{"compound": "cubic PtAl (100) contact on tetragonal AgInS2 (110)", "method": "r²SCAN+rVV10 with HSE06 band edges", "remark": "this method failed a lab check: a barrier's change between two metals on one substrate", "electron injection barrier [eV]": 0.32, "hole injection barrier [eV]": 1.14}
{"compound": "K (110)/LaAlO3 (11−20) stack", "method": "r²SCAN+rVV10 with HSE06 band edges", "electron injection barrier [eV]": 0.52}
{"compound": "YIn3/Si (100) contact", "method": "r²SCAN with HSE06 band edges", "remark": "this method failed its lab check", "electron injection barrier [eV]": 0.22, "hole injection barrier [eV]": 0.90}
{"compound": "Mo (110)/MgF2 (101) stack", "method": "r²SCAN+rVV10 with HSE06 band edges", "electron injection barrier [eV]": 3.06}
{"compound": "1L-phosphorene supported on Cr (110)", "method": "r²SCAN+rVV10 with HSE06 band edges", "remark": "the sheet didn't stay whole; this method failed a lab check: a barrier's change between two contacts, against spectra", "electron injection barrier [eV]": 0.569, "hole injection barrier [eV]": 0.948}
{"compound": "cubic SrTl (100) contact on orthorhombic In4Te3 (100)", "method": "r²SCAN+rVV10 with HSE06 band edges", "remark": "this method failed a lab check: a barrier's change between two metals on one substrate", "electron injection barrier [eV]": 0.01, "hole injection barrier [eV]": 0.45}
{"compound": "1L-arsenene supported on Rh (100)", "method": "r²SCAN+rVV10 with HSE06 band edges", "remark": "the sheet didn't stay whole; this method failed a lab check: a barrier's change between two contacts, against spectra", "electron injection barrier [eV]": 0.961, "hole injection barrier [eV]": 1.144}
{"compound": "cubic TiC (100) contact on monoclinic In2Ge2O7 (010)", "method": "r²SCAN+rVV10 with HSE06 band edges", "remark": "this method failed a lab check: a barrier's change between two metals on one substrate", "electron injection barrier [eV]": 0.64, "hole injection barrier [eV]": 3.23}
{"compound": "TaNi2/4H-SiC (0001) contact", "method": "r²SCAN with HSE06 band edges", "remark": "this method failed its lab check", "electron injection barrier [eV]": 1.57, "hole injection barrier [eV]": 1.57}
{"compound": "HfCo on diamond(001)", "method": "r²SCAN with HSE06 band edges", "remark": "this method failed its lab check", "electron injection barrier [eV]": 4.40, "hole injection barrier [eV]": 0.89}
{"compound": "Ga2O3 on top of GaSb", "method": "r²SCAN with hybrid band edges", "remark": "a learned potential made the glass; this method failed its lab check", "conduction band offset (CBO, the insulator relative to the semiconductor) [eV]": -0.024, "valence band offset (VBO, barrier for holes) [eV]": 4.194}
{"compound": "Be/Si (111) contact", "method": "r²SCAN with HSE06 band edges", "electron injection barrier [eV]": 0.76, "hole injection barrier [eV]": 0.36, "observed": "Be on Si: Schottky barrier for electrons 0.75 eV (lightly doped n-type, diode saturation current), Schottky barrier for holes 0.56 eV (p-type)"}
{"compound": "YTe/Si (111) contact", "method": "r²SCAN with HSE06 band edges", "remark": "this method failed its lab check", "electron injection barrier [eV]": 0.63, "hole injection barrier [eV]": 0.49}
{"compound": "cubic TaC (100) contact on tetragonal PbTiO3 (100)", "method": "r²SCAN+rVV10 with HSE06 band edges", "remark": "this method failed a lab check: a barrier's change between two metals on one substrate", "electron injection barrier [eV]": 0.28, "hole injection barrier [eV]": 2.57}
{"compound": "Ru2B3 on Si(110)", "method": "r²SCAN with HSE06 band edges", "remark": "this method failed its lab check", "electron injection barrier [eV]": 0.28, "hole injection barrier [eV]": 0.84}
{"compound": "Al (001)/NaCl (001) stack", "method": "r²SCAN+rVV10 with HSE06 band edges", "electron injection barrier [eV]": 3.21}